First-principles data

DFT (PBEsol) predicts that Ag2Br2Cl3Cs3 (space group I4/mmm) has a hole mass (harmonic mean over directions) of 0.895 m_e.

r2SCAN+D3(BJ) predicts that Ga5InSe3Te3 (space group Cm) has a hole mass (harmonic mean over directions) of 0.420 m_e.

LAK gives KRhSe2 (space group P-3m1) a hole mass (harmonic mean over directions) of 1.485 m_e.

DFT (PBEsol) gives Sr2ScBiO6 (space group R-3) (remark: doubtful) a hole mass (harmonic mean over directions) of 2.666 m_e.

rVV10 gives S3Sb2 (space group P-1) a hole mass (harmonic mean over directions) of 1.798 m_e.

WC gives ordered Ba0.75Sr0.25Po (space group Pm-3m) a hole mass (harmonic mean over directions) of 0.274 m_e.

r2SCAN meta-GGA predicts that AsCs2Ga2OP (space group Cm) (remark: doubtful) has a hole mass (harmonic mean over directions) of 0.547 m_e.

LAK gives CdHg2S3 (space group Cmc21) a hole mass (harmonic mean over directions) of 0.236 m_e.

r2SCAN-L gives FHMgO (space group Pmn2_1) (remark: doubtful) a hole mass (harmonic mean over directions) of 1.745 m_e.

r2SCAN meta-GGA gives Cs3Tl2GaO6 (space group C2/m) (remark: doubtful) a hole mass (harmonic mean over directions) of 1.805 m_e.

LAK gives scheelite-type O4ScV (remark: doubtful) a hole mass (harmonic mean over directions) of 1.883 m_e.

SCAN+rVV10 predicts that ordered Sc0.5In0.5N (space group Pmma) (remark: doubtful) has a hole mass (harmonic mean over directions) of 0.530 m_e.

MGGAC predicts that BaZnSe2 (space group P42/m) has a hole mass (harmonic mean over directions) of 0.752 m_e.

optB88-vdW predicts that LaNbO8TaY (space group C2) has a hole mass (harmonic mean over directions) of 1.808 m_e and an energy of mixing from La2TaNbO8 and Y2TaNbO8 in the C2 structure of 12.35 meV/atom.

DFT (PBEsol) predicts that As2Li9Sb (space group Immm) has a hole mass (harmonic mean over directions) of 0.319 m_e, a shear modulus (Hill average) of 31.11 GPa, a Young's modulus (Hill average) of 73.10 GPa, a highest zone-centre vibration of the computed cell of 457.6 cm⁻¹, an energy of mixing from Li3Sb and Li3As in the Fm-3m structure of 7.715 meV/atom and a Poisson's ratio (Hill average) of 0.175.

DFT-LDA gives CsKSiH6 (space group F-43m) a hole mass (harmonic mean over directions) of 1.401 m_e.

LDA (VWN) gives Ba2Sr2SO3 (space group I4/mmm) (remark: doubtful) a hole mass (harmonic mean over directions) of 0.967 m_e.

r2SCAN meta-GGA predicts that NaBa3SrTa3O12 (space group R-3m) (remark: doubtful) has a hole mass (harmonic mean over directions) of 3.525 m_e.

DFT (PBEsol) gives MgPb6S7 (space group C2/m) a hole mass (harmonic mean over directions) of 0.258 m_e, a shear modulus (Hill average) of 30.36 GPa, a Young's modulus (Hill average) of 77.43 GPa, a Poisson's ratio (Hill average) of 0.275 and a longitudinal speed of sound in a polycrystal of 3.696 km/s.

SG4 predicts that an isolated sheet of ClOSc (space group Pmmn) (1 layer thick) (remark: doubtful) has a hole mass (harmonic mean over directions) of 0.729 m_e.

mBJ gives Al3Ga2InP6 (space group R3) a hole mass (harmonic mean over directions) of 0.389 m_e.

HSE06 hybrid DFT predicts that BaMgO2 (space group P4/nmm) (remark: doubtful) has a hole mass (harmonic mean over directions) of 1.375 m_e.

AK13 gives Hf2ZrTiPt4S16 (space group C2/m) a hole mass (harmonic mean over directions) of 1.133 m_e.

DFT (PBEsol) gives ordered Cs0.5K0.5SrBi (space group P4mm) a hole mass (harmonic mean over directions) of 0.651 m_e.

r2SCAN+D3(BJ) predicts that Ca2CdI6 (space group P-31m) has a hole mass (harmonic mean over directions) of 0.750 m_e.

r2SCAN meta-GGA predicts that a sheet of LuScS2Br2 (space group Pmm2) (1 layer) has a hole mass (harmonic mean over directions) of 0.472 m_e.

r2SCAN+D3(BJ) gives CdCu2GeSTe3 (space group Cm) (remark: doubtful: the gap is so narrow that the bands may be inverted) a hole mass (harmonic mean over directions) of 0.171 m_e.

r2SCAN meta-GGA predicts that Al2AsGa4P5 (space group P1) has a hole mass (harmonic mean over directions) of 0.259 m_e, a shear modulus (Hill average) of 53.98 GPa, a Young's modulus (Hill average) of 133.9 GPa, an energy of mixing from Ga6P5As and Al6P5As in the C2 structure of 4.593 meV/atom, a Poisson's ratio (Hill average) of 0.240 and a Vickers hardness (empirical estimate) of 8.150 GPa.

r2SCAN meta-GGA predicts that corundum-type Mg4O9Ta2 (remark: doubtful) has a hole mass (harmonic mean over directions) of 1.316 m_e.

r2SCAN meta-GGA predicts that Ag3NaSSe3Zr (space group R3m) has a hole mass (harmonic mean over directions) of 0.681 m_e, a shear modulus (Hill average) of 10.94 GPa, a Young's modulus (Hill average) of 29.47 GPa, an energy of mixing from NaAg3ZrSe4 and NaAg3ZrS4 in the P-43m structure of -1.695 meV/atom, a Poisson's ratio (Hill average) of 0.347 and a longitudinal speed of sound in a polycrystal of 3.123 km/s.

r2SCAN+rVV10 predicts that an isolated sheet of CoI3 (space group C2/m) (1 layer thick) has a hole mass (harmonic mean over directions) of 0.723 m_e.

MS-B86bl predicts that AsPS3Sb4Te (space group Cm) (remark: doubtful: the gap is so narrow that the bands may be inverted) has a hole mass (harmonic mean over directions) of 0.167 m_e.